DFT results

GaAs, O interstitial defect, charge 0, atom: As with 1 O at 1.76 Å and 3 Ga at 2.43 to 2.45 Å, 1.8 Å from the defect by r2SCAN ΔSCF (remark: such values missed their lab check; one k-point can split like atoms by about 0.3 eV; r2SCAN's shift here is within 25% of that measured for like bonds) → core-level As 3d binding-energy shift (relative to the perfect crystal) 0.61 eV, initial-state part of the As 3d shift (relative to the perfect crystal) 0.48 eV, final-state (screening) part of the As 3d shift (relative to the perfect crystal) 0.13 eV